Simulation summary

BaBr<sub>6</sub>Sr<sub>2</sub> in P-31m, (10-11) face by r²SCAN+rVV10 (remark: about 0.6 eV more on a face of like energy) → electron affinity χ from a semilocal functional 2.30 eV, ionisation potential from a semi-local functional 7.38 eV
BiC<sub>8</sub>La<sub>8</sub>Zn<sub>7</sub> in Cm by DFT-r2SCAN → volume 21 Å³ per atom
Li16Fe8CrB7O32 in C2 by DFT-HSE06 → E<sub>form</sub> -2.1 eV atom⁻¹
Tb2Pd5Ge2 in P4/mmm by DFT-r2SCAN → E<sub>form</sub> -0.9 eV atom⁻¹
CuFeLiO<sub>4</sub> in Imma by DFT-r2SCAN → K<sub>0</sub> 105 GPa
Se<sub>2</sub>Si in Ibam, (120) face by r²SCAN+rVV10 → specific surface energy 0.1 J/m²
Al<sub>4</sub>LaSr in R-3m by DFT-r2SCAN → volume 23 Å³ per atom
N<sub>2</sub>SiZr<sub>3</sub> in P6<sub>3</sub>/mmc, (10-10) face by RPBE → E<sub>ads</sub>(N) from RPBE -1.19 eV
tetragonal Mo<sub>5</sub>Si<sub>3</sub> in I4/mcm, (001) face, slab: large by BEEF-vdW, on RPBE's structures → energy of adsorption E<sub>ad</sub> of hydrogen at the BEEF-vdW level -0.67 eV, energy of adsorption E<sub>ad</sub> of chlorine at the BEEF-vdW level -2.02 eV, BEEF-vdW adsorption energy of H relative to that of Cl 1.35 eV
Pd5PtSi in P4/mmm, (113) surface by DFT-r2SCAN → specific surface energy 1.7 J/m²
Li<sub>4</sub>Nb<sub>2</sub>O<sub>16</sub>Ti<sub>3</sub>V<sub>3</sub> in Cm by DFT-r2SCAN → E<sub>form</sub> -2.8 eV atom⁻¹
MgN<sub>5</sub>Zr<sub>4</sub> in I4/m by DFT-r2SCAN → volume 12 Å³ per atom
Cd<sub>3</sub>MnSe<sub>16</sub>Zn<sub>12</sub> in I-43m, (321) face by DFT-r2SCAN → specific surface energy 0.6 J/m²
CaMgZn in Amm2, (111) face by DFT-r2SCAN → specific surface energy 0.8 J/m²
cubic PbTiO3 in Pm-3m by DFT-HSE06 → calculated minimum vertical gap between the valence and conduction bands 2.73 eV, ρ<sub>calc</sub> 8.34 g cm⁻³; vs measured: PbTiO3 (P4mm): density 7.9 g/cm³ (single crystal)
LuO<sub>4</sub>Y in Cm by DFT-HSE06 → volume 13 Å³ per atom
sarcopside-type Ni<sub>3</sub>O<sub>8</sub>P<sub>2</sub> by r²SCAN+U (remark: the magnetic order is undecided) → total magnetic moment per atom 0.2 μ_B/atom
AlAu<sub>2</sub>F<sub>7</sub>Zn in Imma by DFT-r2SCAN → total magnetic moment per atom 0.0 μ_B/atom
BiAuO2 in C2/c by G0W0 with spin-orbit coupling → calculated band gap E<sub>g</sub> 2.2 eV
HeMo<sub>54</sub> in P-4m2, non-spin-polarized by DFT-r2SCAN → E<sub>form</sub> 0.1 eV atom⁻¹
Ni<sub>3</sub>ScZn<sub>9</sub> in C2/m, (11-1) face, slab: large by RPBE → E<sub>ads</sub>(Cl) from RPBE -1.94 eV, RPBE E<sub>ad</sub>(OH) -1.31 eV, ΔE_Cl* − ΔE_OH* from RPBE -0.626 eV
chalcopyrite BeP<sub>2</sub>Sn, Fe<sub>i</sub> by r²SCAN, against HSE06's band edges → E<sub>C</sub> − E<sub>D</sub> 0.53 eV, trap depth of the deepest defect level, relative to the nearest band edge 0.53 eV
MgP<sub>2</sub>Zn<sub>2</sub> in P-3m1 by r²SCAN+rVV10 → E<sub>form</sub> -0.5 eV atom⁻¹
Sc<sub>7</sub>Si<sub>2</sub>Te<sub>2</sub> in Imm2, species: CH4 O2 by DFT-r2SCAN → energy liberated on incorporation of CH<sub>4</sub> 4.48 eV per molecule, CH<sub>4</sub> mass uptake (step 1) 1.4 %, energy liberated on incorporation of O<sub>2</sub> 12.67 eV per molecule, O<sub>2</sub> mass uptake (step 1) 6.4 %